DFT results

Task: estimate the DFT (PBEsol) result for the (11-20) face of CoFeSi4 (R-3m, #166) (film thickness 3.8 Å) (remark: doubtful).
Answer: work function 4.84 eV

Task: estimate the DFT (PBEsol) result for the (10-10) face of Mo2W (P-3m1, #164) (film thickness 11.5 Å).
Answer: work function 4.15 eV

Task: estimate the r2SCAN meta-GGA result for a Ta substitutional on Hf (Ta_Hf) in C15 HfZn2 (Fd-3m, #227) (with 12.5% tantalum).
Answer: density of states within about 0.4 eV of the Fermi level 0.847 states/eV per atom

Task: estimate the PET-OMat-S (machine-learned potential) result for the (110) surface of Ta2NbRu3 (P4/mmm) (4.3 Å film).
Answer: surface energy 2.25 J/m2

Q: What does DFT (PBEsol) give for a neutral N monovacancy (V_N) (site 1 of 2) in CN4Ti5 (C2/m, #12) (30 atoms per supercell)?
A: The mean outward shift of the defect site's first shell of neighbours is 0.088 Å and the largest shift of a host atom is 0.113 Å.

Task: estimate the PET-OMat-S (machine-learned potential) result for Ag2GaInTe4 (I-4, #82).
Answer: volume 33.4 Å³/atom

Measurements on BaAg2SnS4 (I222) find a band gap of 1.88 eV (orthorhombic, single crystal).
Q: What does HSEsol give for BaAg2SnS4 (I222)?
A: The computed band gap is 1.33 eV.

Q: What does rev-vdW-DF2 give for HfSe3TaTe (Pm, #6)?
A: The density of states within about 0.4 eV of the Fermi level is 0.415 states/eV per atom.

Q: What does HSE06 hybrid DFT give for the (010) face of Al2In2N3P (Cm, #8) (film thickness 3.5 Å)?
A: The electron affinity is 3.32 eV.

Q: What does DFT (PBEsol) give for Al3N4Y (Cm, #8)?
A: The formation energy is -1.36 eV/atom.

Q: What does SevenNet-l3i5 (machine-learned potential) give for an As substitutional on Sn (As_Sn) in CGeSiSn (P3m1, #156) (substituted fraction x = 1/9)?
A: The substitution energy is 0.49 eV.

Q: What does DFT (PBEsol) give for an In substitutional on Ni (In_Ni) in NiBr2 (nickel(II) bromide) (R-3m, #166) (with 25% indium)?
A: The net spin moment of the cell is 5.016 μB and the largest spin moment on one atom is 1.259 μB.

Task: estimate the DFT (PBEsol) result for A15 niobium-germanium (remark: doubtful).
Answer: density of states within about 0.4 eV of the Fermi level 1.011 states/eV per atom

Task: estimate the DFT (PBE) result for AlAs2GaIn3P3 (Cm, #8).
Answer: hole mass (harmonic mean over directions) 0.112 m_e and energy of mixing from In3Ga2P3As2 and In3Al2P3As2 in the Cm structure -3.096 meV/atom

Q: What does PW91 give for the (100) face of ordered CoGe0.5Si0.5 (P21, #4) (film thickness 4.5 Å) (remark: doubtful: it includes the strain energy of another functional's geometry)?
A: The surface energy is 1.56 J/m2.

Task: estimate the DFT (PBEsol) result for AsGa4In2P5 (Cm, #8).
Answer: computed band gap 0.84 eV

Q: What does r2SCAN meta-GGA give for a neutral Cl monovacancy (V_Cl) (5-fold site) in Suzuki-type Cl8Li6Mg (30 atoms per supercell)?
A: The net spin moment of the cell is 1 μB and the largest spin moment on one atom is 0.055 μB.

Task: estimate the DFT (PBEsol) result for HfMn2Nb4P4Ti (Pm, #6).
Answer: magnetic moment 0.30 μB/atom

Task: estimate the DFT (PBEsol) result for the (100) face of FPPbZn (P4/nmm, #129) (film thickness 5.9 Å).
Answer: computed band gap 0.76 eV

Q: What does PBE+D3(BJ) give for a nanosheet of NbO2 (niobium dioxide) (P63/mmc, #194) (2 layers thick)?
A: The mean distance to the nearest neighbour is 2.076 Å, the height between the outermost atoms is 7.152 Å and the mean spacing of the layers is 4.798 Å.

Task: estimate the DFT (PBE) result for CuIMgP (Pmm2, #25).
Answer: formation energy -0.29 eV/atom

Task: estimate the DFT (PBEsol) result for a neutral native As interstitial (As_i) in AlAsGaP (P3m1, #156) (36 atoms per supercell) (remark: doubtful).
Answer: net spin moment of the cell 0.157 μB and largest spin moment on one atom 0.029 μB

Task: estimate the RPBE result for Bi substituting for Ge in GeSiN2O (Cm) (16.7% Bi).
Answer: net spin moment of the cell 1 μB and largest spin moment on one atom 0.290 μB

Q: What does PBE+D3(BJ) give for Mo2S7SeW2 (P3m1, #156)?
A: The formation energy is -0.95 eV/atom.